{"compound": "Au2Sn3", "space_group": "P63/mmc", "system": "(0001) surface, 6.6 Å film", "method": "r2SCAN meta-GGA", "surface energy [J m⁻²]": 0.56}